TASK on r2SCAN+rVV10 geometries gives 2H-WSe2 (P63/mmc) with Mn on 4.17% of the W sites (6.7×10²⁰ cm⁻³) (bulk layered crystal, periodic array of neutral dopants, at the undoped r2SCAN+rVV10 lattice, site symmetry mm2, no spin-orbit coupling) (remark: not checked against measurements; another form is close in energy, and other methods may prefer it; the valence band edge is ill-defined) a computed mean energy of the second-lowest majority-spin impurity band in the gap (above the valence band edge) of 0.75 eV, a computed bottom of the second-lowest majority-spin impurity band in the gap (above the valence band edge) of 0.64 eV, a computed top of the second-lowest majority-spin impurity band in the gap (above the valence band edge) of 0.88 eV, a filling of the second-lowest majority-spin impurity band in the gap of 0.0 %, a share on Mn of the second-lowest majority-spin impurity band in the gap of 23 % and a share on Mn's neighbors of the second-lowest majority-spin impurity band in the gap of 32 %.

harmonic transition-state theory on optB88-vdW//rev-vdW-DF2 gives I elimination from adsorbed TaI5 to adsorbed TaI4 on Si-terminated TaSi2(10-12) already carrying 6.5 I/nm² (periodic surface cell of 1.53 square nanometres) (remark: the same calculation in rev-vdW-DF2 missed its lab check on clean surfaces' barriers; the surface itself rearranges; the search may have missed a lower arrangement of the layer; the barrier may be too low, as DFT didn't follow the whole path; may be too fast, as any rise to the separated fragments isn't counted) a log10 of the reaction probability per collision from the gas (300 °C, if the layer doesn't block it) of -7.6.

LAK ΔSCF on r2SCAN geometries predicts that the O atom (of those within 4 Å) whose 1s level changes most at an O vacancy (charge 0) in amorphous InGaZnO4 of low density (5.53 g/cm³) (remark: not checked against measurements; a learned potential made the glass; some sites may ionize in a larger cell; some sites include a lasting rearrangement of the glass) has a core-level O 1s binding-energy shift (relative to its element's mean in the defect-free film, mean over 32 sites) of -0.10 eV, a core-level O 1s binding-energy shift (relative to its element's mean in the defect-free film, lowest of 32 sites) of -1.14 eV, a core-level O 1s binding-energy shift (relative to its element's mean in the defect-free film, highest of 32 sites) of 1.24 eV, a scatter (1σ) of the core-level O 1s binding-energy shift (over 32 sites) of 0.56 eV and a core-level O 1s binding-energy shift (relative to its element's mean in the defect-free film, mean over the 5 sites where it's bonded to 2 In and 1 Ga) of -0.19 eV.

r2SCAN meta-GGA gives the (P_Si + O_C) complex in 3C-silicon carbide (3C polytype, charge +1, C3v symmetry, atom: the defect's P, with 3 C as neighbours) an on-site force constant (stiffest axis, with all other atoms held) of 23.0 eV/Å², an on-site force constant (middle axis, with all other atoms held) of 22.4 eV/Å² and an on-site force constant (softest axis, with all other atoms held) of 15.2 eV/Å².

r2SCAN+rVV10 predicts that HfO2 with the monoclinic P21/c structure and dual cation substitution by Al (9.38%) and P (9.38%) (zero stress, one Hf26Al3P3O64 special quasirandom structure (SQS)) (remark: not checked against measurements) has a mean optical permittivity of 4.26.

r2SCAN+rVV10 gives brookite TiO2(111) (Pbca, free-standing slab, 4 cation layers) (indexing cell 9.2 Å × 5.4 Å × 5.1 Å, H2O uptake of 4 per 74 Å² per side) (remark: not checked against measurements) an effective coordination number in cation layer 1 (counted from the surface, mean of both faces) of 5.5 and an effective coordination number in cation layer 2 (counted from the surface, mean of both faces) of 5.7.

RPBE//rev-vdW-DF2 predicts that the reaction Si2H6* → SiH3SiH2* + H* on Si-terminated tetragonal MoSi2(112) precovered with 4.8 Cl per nm² (1.24 nm² cell) (remark: not checked against measurements; the surface itself rearranges; the layer rearranges into a higher form than its reference, and a lower one may exist) has a reaction energy (each species adsorbed separately) of 0.05 eV.

PBE0-D3(BJ)/SMD//B3LYP-D4 with no outer waters predicts that the aqueous conversion of [CuI2(H2O)3] (square pyramidal, doublet) to [CuI2(H2O)4] (octahedral, doublet) (H₂O(l) used to balance the equation) (remark: not checked against measurements) has a standard Gibbs energy change at 25 °C of 12.4 kJ/mol.